Computed values

Q: What does MACE-MPA-0+D3(BJ) (machine-learned potential) give for marcasite RuP<sub>2</sub> (uniaxially strained by +3% along [100])?
A: The frequency of the lowest Γ-point optical mode (negative values denote imaginary frequencies) is 145.4 cm⁻¹.